compound; symmetry; expt.; functional; result
La₂CuAuAl₆; P4mm; -; r2SCAN meta-GGA; bulk modulus K 89 GPa
La₅MgS₈; I4̄; -; r2SCAN meta-GGA; "free-carrier plasma frequency 1.37 eV; root-mean-square Fermi velocity 2.08 ×10⁵ m/s; ρλ 56.5 ×10⁻¹⁶ Ω m²; ħω_p,min 1.10 eV; highest plasma frequency ωp in any direction 1.49 eV; resistivity–mean free path product along the best axis 51.0 ×10⁻¹⁶ Ω m²"
Sc₄Pd₄Pt₅; I4/m; -; r2SCAN meta-GGA; "bare Drude plasma energy 3.35 eV; unscreened plasma energy (minimum over polarisation directions) 3.29 eV; lowest plasmon frequency 10.98 eV; solar absorptance αs (opaque) 44 %; T_vis of a 10 nm film 23 %; hyperbolic bandwidth 0.00 eV"
Cs2Cu2ZrTe4; C222; -; r2SCAN+SOC; "hole-band spin splitting 18 meV; valence-band spin-splitting constant 0.22 eV Å; conduction-band spin splitting 0.00 meV; spin-splitting coefficient α for conduction electrons 0.14 eV Å"
Mg₂CoNpO₆; R3; -; HSE06 hybrid DFT; "max. abs. magnetic moment per Co atom (within atomic spheres) 2.60 μB; max. abs. magnetic moment per Np atom (within atomic spheres) 1.12 μB"
ZnO; -; band gap = 3.44 eV, band gap = 3.35 eV (300 K); HSE06 hybrid DFT; "calculated Eg^dir 2.53 eV; calculated band gap with SOC 2.51 eV"
AgAu₄Bi; P6/mmm; -; r2SCAN meta-GGA; density of states at the Fermi level 0.33 per eV per atom
Y₂SnTe; R3̄m; -; r2SCAN+rVV10; "Y 4d partial density of states at the Fermi level per eV per Y atom 0.20; Sn 5s partial density of states at the Fermi level per eV per Sn atom 0.001; Sn 5p partial density of states at the Fermi level per eV per Sn atom 0.17; Te 5s partial density of states at the Fermi level per eV per Te atom 0.001; Te 5p partial density of states at the Fermi level per eV per Te atom 0.053"
BaYMnS₄; P1̄; -; r2SCAN meta-GGA; energy offset ΔE to the next same-spin valence band 0.05 eV
MgPd₈; I4/mmm; -; r2SCAN meta-GGA; density of states at the Fermi level 1.35 per eV per atom
KNiBr3; Pnma; -; r2SCAN+U+rVV10; me* 7.60 m0
Ta₄C₂SbAs; P6̄m2; -; r2SCAN meta-GGA; "bare Drude plasma energy 4.63 eV; lowest plasmon frequency 21.42 eV; −ε1/ε2 at 633 nm 0.11; solar absorptance αs (opaque) 42 %; T_vis of a 10 nm film 21 %; hyperbolic bandwidth 0.00 eV"